DFT results

1. orthorhombic RaBi2Nb2O9 (Fmm2, no. 42): r2SCAN number of 6s electrons per bismuth atom in filled states 1.7, occupied Bi 6s band center relative to the valence band maximum -7.90 eV, number of 6p electrons per bismuth atom in filled states 1.3, occupied Bi 6p band center relative to the valence band maximum -3.12 eV, number of 4d electrons per niobium atom in filled states 2.6, occupied Nb 4d band center relative to the valence band maximum -3.49 eV
2. triclinic C13H12N4O2 (P-1, no. 2): r2SCAN+rVV10 number of 2p electrons per nitrogen atom in filled states 3.3, occupied N 2p band center relative to the valence band maximum -5.16 eV
3. tetragonal Y2PdPt4Si3 (P-4m2, no. 115): r2SCAN number of 4d electrons per yttrium atom in filled states 2.0, yttrium 4d band centre (filled states only, Fermi level at zero) -3.03 eV, number of 4d electrons per palladium atom in filled states 9.3, palladium 4d band centre (filled states only, Fermi level at zero) -3.15 eV, number of 5d electrons per platinum atom in filled states 9.0, platinum 5d band centre (filled states only, Fermi level at zero) -4.28 eV
4. chalcopyrite CuAlS2 (I-42d): r2SCAN number of 3d electrons per copper atom in filled states 9.8, occupied Cu 3d band center relative to the valence band maximum -1.54 eV, number of 3p electrons per aluminum atom in filled states 1.6, number of 3p electrons per sulfur atom in filled states 4.8, occupied S 3p band center relative to the valence band maximum -4.24 eV
5. orthorhombic ordered YGe0.5Si0.5 (Amm2, no. 38): r2SCAN number of 4d electrons per yttrium atom in filled states 2.2, yttrium 4d band centre (filled states only, Fermi level at zero) -2.14 eV, number of 4s electrons per germanium atom in filled states 1.3, germanium 4s band centre (filled states only, Fermi level at zero) -9.00 eV, number of 4p electrons per germanium atom in filled states 3.0, germanium 4p band centre (filled states only, Fermi level at zero) -2.99 eV
6. tetragonal Cs2Rb5O2Cl3 (I4/mmm, no. 139): r2SCAN+rVV10 number of 5p electrons per cesium atom in filled states 5.9, occupied Cs 5p band center relative to the valence band maximum -9.49 eV, number of 4p electrons per rubidium atom in filled states 6.0, occupied Rb 4p band center relative to the valence band maximum -11.57 eV, number of 2p electrons per oxygen atom in filled states 5.5, occupied O 2p band center relative to the valence band maximum -0.57 eV
7. orthorhombic LuOsB2 (Pnma, no. 62): r2SCAN number of 2p electrons per boron atom in filled states 2.5, boron 2p band centre (filled states only, Fermi level at zero) -4.62 eV
8. tetragonal K2RaTa2O7 (I4/mmm, no. 139): r2SCAN number of 3p electrons per potassium atom in filled states 6.0, occupied K 3p band center relative to the valence band maximum -11.96 eV, number of 5d electrons per tantalum atom in filled states 2.4, occupied Ta 5d band center relative to the valence band maximum -3.54 eV, number of 2p electrons per oxygen atom in filled states 5.0, occupied O 2p band center relative to the valence band maximum -2.18 eV